[transition-state theory on PBEsol] single Ni adatom at a close-packed step of Rh(100) (remark: the same calculation in r2SCAN+rVV10 missed its lab check on barriers): rate per path of hopping along the step's foot (25 °C) = 7.6 s⁻¹, rate per path of hopping along the step's foot (100 °C) = 1900 s⁻¹, rate per path of hopping along the step's foot (250 °C) = 1e+06 s⁻¹, rate per path of hopping along the step's foot (400 °C) = 3.4e+07 s⁻¹
[transition-state theory on PBEsol with r2SCAN+rVV10's prefactor] single nickel adatom at the B-type step edge, with its triangular microfacet, on aluminum (111) (remark: the same calculation in r2SCAN+rVV10 missed its lab check on barriers; the adatom is metastable, as it's lower once it enters or rearranges the surface): rate per path of hopping along the step's foot (25 °C) = 1900 s⁻¹, rate per path of hopping along the step's foot (100 °C) = 140000 s⁻¹, rate per path of hopping along the step's foot (250 °C) = 1.9e+07 s⁻¹, rate per path of hopping along the step's foot (400 °C) = 2.9e+08 s⁻¹
[transition-state theory on RPBE with r2SCAN+rVV10's prefactor] single palladium adatom at the B-type step edge, with its triangular microfacet, on iridium (111) (remark: the same calculation in r2SCAN+rVV10 missed its lab check on barriers): rate per path of hopping along the step's foot (25 °C) = 840 s⁻¹, rate per path of hopping along the step's foot (100 °C) = 63000 s⁻¹, rate per path of hopping along the step's foot (250 °C) = 8.5e+06 s⁻¹, rate per path of hopping along the step's foot (400 °C) = 1.3e+08 s⁻¹